Simulation summary

Hf₅Zn₂Al [I4/mmm, No. 139] was studied in HSE06 hybrid DFT, where its softest optical mode frequency at q = 0 (negative if unstable) equals 80.91 1/cm.

Within GFN1-xTB (tight binding), InAl₅NAs₅ [P3m1, No. 156] is found to have a softest optical mode frequency at q = 0 (negative if unstable) of -42.37 1/cm.

Ca₃Al₃Sn₂NbO₁₄ [P321, No. 150] was studied in MACE-MPA-0 (machine-learned potential), where its softest optical mode frequency at q = 0 (negative if unstable) equals -57.30 1/cm.

Au₃PdSn₃ [R3̄, No. 148] was studied in PET-OMat-S (machine-learned potential), where its softest optical mode frequency at q = 0 (negative if unstable) equals 25.24 1/cm.

Fe₂NiAlC [P4/mmm, No. 123] was studied in r2SCAN meta-GGA (remark: doubtful), where its softest optical mode frequency at q = 0 (negative if unstable) equals 118.9 1/cm.

Within DFT (PBEsol), LiBaSrO₆At [F4̄3m, No. 216] is found to have a softest optical mode frequency at q = 0 (negative if unstable) of -99.34 1/cm and a birefringence (n_e − n_o) of 0.000.

Within HSE06 hybrid DFT, W₂Ta₂C₃ [C2/m, No. 12] is found to have a softest optical mode frequency at q = 0 (negative if unstable) of 115.2 1/cm.

Within PET-OMat-S (machine-learned potential), C₄H₁₄Br₂CoN₂O₆ [P2₁/c, No. 14] is found to have a softest optical mode frequency at q = 0 (negative if unstable) of 37.23 1/cm.

Sr₂UMnO₆ [Fm3̄m, No. 225] was studied in DFT (PBEsol), where its softest optical mode frequency at q = 0 (negative if unstable) equals -413.9 1/cm.

ZrTi₃Si₂ [Fmm2, No. 42] was studied in PET-OMat-S (machine-learned potential), where its softest optical mode frequency at q = 0 (negative if unstable) equals 150.9 1/cm.

potassium thioarsenate [I4̄3m, No. 217] was studied in r²SCAN+D3(BJ)-ATM, where its softest optical mode frequency at q = 0 (negative if unstable) equals 70.56 1/cm, its ⟨ε_∞⟩ equals 3.634, its long-wavelength refractive index n_∞ averaged over polarisation directions equals 1.906 and its birefringence (n_e − n_o) equals 0.000.

Within DFT (PBEsol), FeCo₄Pt [F4̄3m, No. 216] is found to have a softest optical mode frequency at q = 0 (negative if unstable) of 59.06 1/cm.

Bi₂RuFeO₆ [P4/mmm, No. 123] was studied in MACE-MPA-0 (machine-learned potential), where its softest optical mode frequency at q = 0 (negative if unstable) equals -285.2 1/cm.

NaLi2AcBi2 [P-3m1] was studied in DFT (PBEsol), where its softest optical mode frequency at q = 0 (negative if unstable) equals 64.13 1/cm.

Sc₅Bi [Cmmm, No. 65] was studied in PET-MAD-S 1.6 (machine-learned potential), where its softest optical mode frequency at q = 0 (negative if unstable) equals 94.42 1/cm.

Within PET-MAD-S 1.6 (machine-learned potential), CuTlTe2 [I-42d] is found to have a softest optical mode frequency at q = 0 (negative if unstable) of 44.91 1/cm.

Within MACE-MPA-0 (machine-learned potential), CaPbTeO₆ [P312, No. 149] is found to have a softest optical mode frequency at q = 0 (negative if unstable) of 80.97 1/cm.

Ba2TlPCl2 [P-6m2] was studied in DFT (PBEsol), where its softest optical mode frequency at q = 0 (negative if unstable) equals 25.95 1/cm.

In₂SnCl₄ [C2/m, No. 12] was studied in DFT (PBEsol), where its softest optical mode frequency at q = 0 (negative if unstable) equals 32.96 1/cm.

carbon dioxide [Pbcn, No. 60] (pressurized to 8 GPa) was studied in vdW-DF3-opt2, where its softest optical mode frequency at q = 0 (negative if unstable) equals -40.34 1/cm.

Within MACE-MPA-0+D3(BJ) (machine-learned potential), C8H8BrNO2 [P21] (at 1 GPa) (remark: doubtful: it relaxed to a cell whose proportions differ from the given one's by over 8%) is found to have a softest optical mode frequency at q = 0 (negative if unstable) of 29.90 1/cm.

Within rigid-ion Morse (force field), Al4SiO8 [C2/m] is found to have a softest optical mode frequency at q = 0 (negative if unstable) of -89.85 1/cm.

Within DFT (PBEsol), hexagonal close-packed lutetium (+1.5% uniaxial strain parallel to [112̄0]) is found to have a softest optical mode frequency at q = 0 (negative if unstable) of 73.23 1/cm.

Zn₅Cu [P4/mmm, No. 123] was studied in MACE-MPA-0 (machine-learned potential), where its softest optical mode frequency at q = 0 (negative if unstable) equals 45.35 1/cm.